Simulation summary

GGA-PBEsol run on HfZr₂Ag (Cmmm, orthorhombic) finished: atomic volume = 20.6 A^3/atom
GGA-PBEsol run on LaScMo₁₀ (I4/mmm, tetragonal) finished: bulk elastic modulus = 178 GPa
PET-OMAD-S (machine-learned potential) run on Sr3PBr3 (Pm-3m) finished: formation enthalpy = -1.91 eV per atom
optB88-vdW run on TlPF₆ (R3̄m, rhombohedral) finished: calculated electronic band gap = 5.87 eV